Simulation summary

crystal, symmetry, case, theory, result
cubic Fe1 Ni1, "Pm-3m, no. 221", with the lattice vectors of FePd, PBE, "nearest-neighbor distance averaged over all atoms 2.640 Å; ⟨dNN⟩ (Ni site, 8-fold coordination) 2.640 Å"
trigonal Ge2 Mg1 O5 Ti1, "P3m1, no. 156", with the lattice vectors of MgGe2HfO5, r2SCAN+rVV10, "nearest-neighbor distance averaged over all atoms 1.995 Å; ⟨dNN⟩ (Ti site, 6-fold coordination) 2.035 Å"
cubic Ge1 Ti1, "F-43m, no. 216", with the lattice vectors of SnGe, PBEsol, "nearest-neighbor distance averaged over all atoms 2.645 Å; ⟨dNN⟩ (Ti site, 4-fold coordination) 2.645 Å"
Bi1 Sb1 Sn1 Te4, -, "two-dimensional crystal, εyy = +3%, other strain components zero, y in-plane and ⊥ shortest lattice vector", PBE, nearest-neighbor distance averaged over all atoms 3.113 Å; thickness between the outermost atoms 11.06 Å; shortest Bi nearest-neighbour distance 3.082 Å; maximum first-shell Bi–neighbour separation r_max 3.309 Å
orthorhombic Si5 Sn1, "Imm2, no. 44", with the lattice vectors of GeSi5, PBEsol, "nearest-neighbor distance averaged over all atoms 2.325 Å; ⟨dNN⟩ (Sn site, 4-fold coordination) 2.509 Å"
monoclinic Co1 Ir1 Ni2 Si4, "Pm, no. 6", "under biaxial strain of +3% in the (001) plane, other dimensions fixed", PBEsol, nearest-neighbor distance averaged over all atoms 2.332 Å; shortest Si nearest-neighbour distance 2.308 Å; maximum first-shell Si–neighbour separation r_max 2.787 Å
monoclinic H1 Ta1 V1, "Cm, no. 8", "under biaxial strain of -3% in the (001) plane, other dimensions fixed", PBEsol, nearest-neighbor distance averaged over all atoms 1.792 Å; shortest H nearest-neighbour distance 1.737 Å; maximum first-shell H–neighbour separation r_max 1.901 Å
monoclinic Al6 Co1 Ni5, "P2/m, no. 10", "under biaxial strain of -2.4% in the (001) plane, other dimensions fixed", PBE, nearest-neighbor distance averaged over all atoms 2.441 Å; shortest Co nearest-neighbour distance 2.429 Å; maximum first-shell Co–neighbour separation r_max 2.464 Å
tetragonal Fe1 Mn1 Pt6, "P4/mmm, no. 123", "under biaxial strain of +1.6% in the (100) plane, other dimensions fixed", PBEsol, nearest-neighbor distance averaged over all atoms 2.742 Å; shortest Pt nearest-neighbour distance 2.737 Å; maximum first-shell Pt–neighbour separation r_max 2.797 Å
cubic C1 N3 Ti4, "Pm-3m, no. 221", with the lattice vectors of Zr4CN3, PBEsol, "nearest-neighbor distance averaged over all atoms 2.290 Å; ⟨dNN⟩ (Ti site, 6-fold coordination) 2.290 Å"
monoclinic Al1 Ga1 S3, "Cc, no. 9", "under biaxial strain of +1.5% in the (001) plane, other dimensions fixed", r2SCAN, nearest-neighbor distance averaged over all atoms 2.236 Å; shortest Al nearest-neighbour distance 2.187 Å; maximum first-shell Al–neighbour separation r_max 2.311 Å
trigonal Nb2 Se5 Te3 W2, "P3m1, no. 156", "under biaxial strain of +1% in the (0001) plane, other dimensions fixed", rev-vdW-DF2, nearest-neighbor distance averaged over all atoms 2.634 Å; shortest W nearest-neighbour distance 2.571 Å; maximum first-shell W–neighbour separation r_max 2.744 Å
hexagonal Cu5 Sn3, "P-6m2, no. 187", with the lattice vectors of Cu5Co3, PBE, nearest-neighbor distance averaged over all atoms 2.324 Å; mean first-shell distance at the Sn site 2.576 Å
tetragonal Li2 Nb1 O6 V1, "P4/m, no. 83", with the lattice vectors of Li2TaNbO6, PBEsol, "nearest-neighbor distance averaged over all atoms 2.022 Å; ⟨dNN⟩ (V site, 6-fold coordination) 1.913 Å"
AsNbO4, Cmmm, on the lattice of SbNbO4, LDA, "nearest-neighbor distance averaged over all atoms 2.042 Å; ⟨dNN⟩ (As site, 6-fold coordination) 2.195 Å"
orthorhombic N2 O3 Ti3, "Cmc2_1, no. 36", "under biaxial strain of +2.4% in the (001) plane, other dimensions fixed", PBE, nearest-neighbor distance averaged over all atoms 1.944 Å; shortest O nearest-neighbour distance 1.951 Å; maximum first-shell O–neighbour separation r_max 2.227 Å
Hf2 S6 Ti1, -, "two-dimensional crystal, in-plane strain: -0.5%, biaxial", PBEsol, nearest-neighbor distance averaged over all atoms 2.463 Å; thickness between the outermost atoms 2.970 Å; shortest Ti nearest-neighbour distance 2.418 Å; maximum first-shell Ti–neighbour separation r_max 2.437 Å
rhombohedral Er1 Li1 Se2, "R-3m, no. 166", "under biaxial strain of +2.4% in the (0001) plane, other dimensions fixed", PBE, nearest-neighbor distance averaged over all atoms 2.892 Å; shortest Er nearest-neighbour distance 2.888 Å; maximum first-shell Er–neighbour separation r_max 2.888 Å
orthorhombic Hf5 N6 Ta1, "Amm2, no. 38", "under biaxial strain of +1.6% in the (001) plane, other dimensions fixed", PBE, nearest-neighbor distance averaged over all atoms 2.257 Å; shortest Hf nearest-neighbour distance 2.254 Å; maximum first-shell Hf–neighbour separation r_max 2.320 Å
Cd4Ga2O7, P63/mmc, on the lattice of Zn4Ga2O7, PBEsol, "nearest-neighbor distance averaged over all atoms 1.945 Å; ⟨dNN⟩ (Cd site, 4-fold coordination) 2.015 Å"
trigonal Cr2 N3 Zr1, "P-3m1, no. 164", with the lattice vectors of ZrTi2N3, PBEsol, "nearest-neighbor distance averaged over all atoms 2.117 Å; ⟨dNN⟩ (Cr site, 6-fold coordination) 2.116 Å"
Sb2Al2P3As, Amm2, on the lattice of Ga2Al2P3As, PBE, "nearest-neighbor distance averaged over all atoms 2.385 Å; ⟨dNN⟩ (Sb site, 4-fold coordination) 2.621 Å"
orthorhombic As1 Ga1 Pb2 Y2, "Amm2, no. 38", with the lattice vectors of Y2GaSn2As, PBE, "nearest-neighbor distance averaged over all atoms 2.946 Å; ⟨dNN⟩ (Pb site, 10-fold coordination) 3.176 Å"
monoclinic Al1 Ga4 In1 N6, "Cm, no. 8", "uniaxially strained by +2% along [100], zero transverse strain", LDA, nearest-neighbor distance averaged over all atoms 1.940 Å; shortest In nearest-neighbour distance 2.094 Å; maximum first-shell In–neighbour separation r_max 2.122 Å